compound, symmetry, system, functional, remark, result
amorphous In-Zn mixed oxide with a molar In-to-Zn ratio of 1:1, -, "O atom (bonded to 2 In and 2 Zn; 3.42 Å from the defect) at an O vacancy holding one H (charge +1; as H on metal; the missing O was bonded to 2 In and 1 Zn; nearest metals Zn at 1.9 Å, In at 1.9 Å, In at 2.1 Å, Zn at 3.4 Å and Zn at 3.5 Å)", r2SCAN meta-GGA, "such values missed their lab check; a learned potential made the glass; the sign means little, as η is near 1", ¹⁷O C_Q 2.72 MHz; quadrupolar asymmetry 0.95
S at the coincidence interface of Ru(0001) with Al-terminated α-Al2O3(0001), -, "solute at its lowest-energy site, one per 0.76 nm², with Al2O3 strained -1.6% and -1.6% to fit a 3:1 surface-cell match at 30° rotation", r2SCAN meta-GGA, "an idealized interface, with no sites tried inside the Al2O3; a lower structure may exist", closest S-Ru separation at the solute atom 2.34 Å; closest S-Al separation at the solute atom 2.77 Å; closest S-O separation at the solute atom 2.80 Å; S solute Voronoi volume 13.5 Å3
2H-tungsten(IV) selenide, -, "niobium–nitrogen complex (Nb_W–N_Se), 2H polytype, at the measured lattice, charge 0, Cs symmetry, local vibrational mode: the highest of 3", RPBE, -, harm. freq. 593 1/cm
bare InP(110), -, "Cl atom (bonded to In of the surface) of the adsorbed product of the step MoO2Cl2 → MoO2Cl* + Cl*, coverage 0.68 per nm²", PBEsol ΔSCF on r2SCAN+rVV10 geometries, "its lab check passed, but had no case like this; the product may have lower forms", Cl 2p3/2 XPS binding energy referred to the vacuum level of the surface before adsorption and calibrated to a single measured peak 202.66 eV
elementary step SiH2Cl* + * → SiH2* + Cl* on Ni(111), -, -, optB88-vdW//rev-vdW-DF2, not checked against measurements, "reaction energy relative to isolated adsorbed species, without coadsorbate interactions -0.31 eV"
non-crystalline Si3N4 with areal densities of 4.3 fluorine atoms/nm² and 4.3 NH groups/nm², -, "etch step (*N)3SiF + CHF3(g) → (*N)2SiF2 + *N(CHF2) (CHF3 breaking the Si-N back bond), Si site, starting coordination 1 F (1.58 Å) + 3 N (1.73, 1.77, 1.80 Å), rupture of the 1.73 Å bond, lateral cell area 1.16 nm²", transition-state theory on rev-vdW-DF2//r2SCAN+rVV10, "r2SCAN+rVV10 missed its lab check on barriers; a lower path may exist; its edge-sharing tetrahedra may be unusually reactive; one patch of a glass that a learned potential made; one site of one small amorphous model; the surface is metastable, as it has a lower form", log₁₀ of the barrier-crossing rate (s⁻¹ per free site) from the gas phase at 25 °C and 1 Torr -43.0; log₁₀ of the barrier-crossing rate (s⁻¹ per free site) from the gas phase at 250 °C and 1 Torr -23.7; log₁₀ of the barrier-crossing rate (s⁻¹ per free site) from the gas phase at 600 °C and 1 Torr -13.1; common logarithm of the rate coefficient in s⁻¹ for crossing the barrier from the adsorbed state at 25 °C -36.7; common logarithm of the rate coefficient in s⁻¹ for crossing the barrier from the adsorbed state at 250 °C -15.8; common logarithm of the rate coefficient in s⁻¹ for crossing the barrier from the adsorbed state at 600 °C -4.7
"Si(100)-(2×1), with one H on each dimer atom", -, "reaction Si-H* + SiHCl3 → Si-SiHCl2* + HCl (ligand exchange on a hydrogen-ended surface), 1.18 nm² cell", RPBE//r2SCAN+rVV10, not checked against measurements, E_a from the adsorbed state 2.38 eV; TS energy vs. separated reactants 2.62 eV; reverse barrier from the adsorbed products 1.33 eV; overall energy barrier including desorption (largest rise from any state to a later one) 2.62 eV
"Al2O3(1-102) (α phase, hydroxylated, terminal OH: 4.1 nm⁻², bridging OH: 4.1 nm⁻²)", -, "Hf atom (in Cl3Hf; bonded to 3 Cl, and to 3 O of the surface) of the adsorbed product of the step O-H* + HfCl4 → O-HfCl3* + HCl, coverage 0.82 × 10¹⁴ cm⁻²", r2SCAN ΔSCF on r2SCAN+rVV10 geometries, not checked against measurements; the product may have lower forms; less sure for a transition metal in a compound, "Hf 4f7/2 chemical shift referenced to the hafnium atom bonded to 4 Cl in the free HfCl4 molecule -1.72 eV; initial-state contribution to the hafnium 4f7/2 chemical shift from hafnium with 4 bonded chlorine neighbours in HfCl4 vapour -0.77 eV; electronic relaxation part of the hafnium 4f7/2 XPS shift, referenced to Hf attached to 4 Cl in HfCl4 vapour -0.95 eV"
fragmentation of a free Au(NH3) molecule into NH3⁺ + Au⁻ by inelastic electron scattering, -, -, PBE0-D3(BJ)//ωB97X-D3(BJ), not checked against measurements, thermochemical threshold E_th(0 K) 8.50 eV
tetragonal Hf0.5Zr0.5O2 (P42/nmc) whose cation sites are 6.25% La and 3.12% Ge and whose O sites are 1.56% vacant for charge compensation, -, "0 GPa, Zr15Hf14La2GeO63 quasirandom supercell, single configuration", r2SCAN+rVV10, this method missed its lab check, mean static dielectric constant at fixed strain 39.8; lowest principal static dielectric constant at constant strain 22.2; intermediate principal clamped static permittivity ε^S 44.1; maximum principal value of the clamped static dielectric tensor (constant strain) 52.9
gaseous GaMe2(OCH2CF3), -, "name: dimethyl(2,2,2-trifluoroethoxo)gallium", ωB97M-V//ωB97X-D3(BJ), -, "ΔE_relax (cation, neutral geometry → cation geometry) -0.98 eV"
HfO2/SiO2 gate stack on Si0.75Ge0.25(001) biaxially strained to Si, -, mean line of the regular Si atoms inside the amorphous SiO2 on the channel's lower face in a stack, HSE06 ΔSCF, one small model of the interface; the alloy is an ordered stand-in; the frozen core made Si's shifts 12% too large in test molecules; includes this model's interface dipole, ΔBE(Si 2p) vs. the Si0.75Ge0.25 interior mean 3.93 eV
single Au adatom on Au(111) with 1.5% in-plane biaxial compression, -, -, r2SCAN+rVV10, -, d_min(adatom–Au) at the lowest-energy adsorption site 2.69 Å; h_ad at the global-minimum site (zero at the clean surface's outermost atom) 2.04 Å; Bader charge q in the most favorable site -0.08 e; magnitude of the Hirshfeld atomic spin population N↑ − N↓ of the adatom at the minimum-energy site 0.00 Bohr magnetons; hcp-hollow energy minus fcc-hollow energy 0.019 eV
solid W(C7H7O2)(allyl)(CO)2 (C7H7O2 has SMILES COC([O-])=C1C=CC=C1), -, "molecular solid in C2/c, primitive cell of 4 formula units, assumed to pack like the corresponding molybdenum compound", rev-vdW-DF2, -, volumetric mass density 2.280 g cm⁻³; unique-axis cell parameter 12.088 Å
Al2Ca, Fd-3m, Ca vacancy, RPBE, the same calculation in r2SCAN missed its lab check on diffusion in compounds, "defect formation energy (effective), E_f^eff, for the on-stoichiometry crystal at 300 °C 1.35 eV"
the gas-phase dissociation MeSO3H⁺ → CH2SO2OH + H⁺, -, parent molecule: methanesulfonic acid, ωB97M-V//ωB97X-D3(BJ), not checked against measurements, energy change on dissociation at 0 K 7.06 eV